First-principles data

4H-SiC in P63mc, (10-10) surface, 10.7 Å film, hydrogen-capped
functional: GGA-PBE
surface energy referenced to the bulk and molecular H2: -0.090 J/m²

diamond cubic Si in Fd-3m, (001) surface, 16.3 Å film, hydrogen-capped
functional: GGA-PBE
surface energy referenced to the bulk and molecular H2: 0.471 J/m²

zinc-blende SiGe in F-43m, (110) surface, 5.9 Å film, hydrogen-capped
functional: GGA-PBEsol
surface energy referenced to the bulk and molecular H2: 0.255 J/m²

diamond-cubic Ge in Fd-3m, (001) surface, 13.0 Å film, hydrogen-capped
functional: GGA-PBE
surface energy referenced to the bulk and molecular H2: 0.609 J/m²

orthorhombic SnSi (100) surface in #51, 8.6 Å film, hydrogen-capped
functional: GGA-PBEsol
remark: doubtful: it includes the strain energy of another functional's geometry
surface energy referenced to the bulk and molecular H2: 0.252 J/m²

trigonal SnGe3 (10-10) surface in #164, 10.8 Å film, hydrogen-capped
functional: GGA-PBEsol
surface energy referenced to the bulk and molecular H2: 0.295 J/m²

monoclinic GeSi2 (001) surface in #12, 19.2 Å film, hydrogen-capped
functional: GGA-PBE
surface energy referenced to the bulk and molecular H2: 0.196 J/m²

alpha-Sn (111) surface, 11.5 Å film, hydrogen-capped
functional: PBEsol+D3(BJ)
remark: doubtful: it includes the strain energy of another functional's geometry
surface energy referenced to the bulk and molecular H2: 0.513 J/m²

trigonal SnSi3 (11-20) surface in #156, 6.0 Å film, hydrogen-capped
functional: GGA-PBEsol
surface energy referenced to the bulk and molecular H2: 0.152 J/m²

rhombohedral SnGe (11-20) surface in #166, 6.5 Å film, hydrogen-capped
functional: LDA
remark: doubtful: it includes the strain energy of another functional's geometry
surface energy referenced to the bulk and molecular H2: 0.264 J/m²

orthorhombic SnSi2Ge3 (010) surface in #44, 18.2 Å film, hydrogen-capped
functional: GGA-PBEsol
surface energy referenced to the bulk and molecular H2: 0.273 J/m²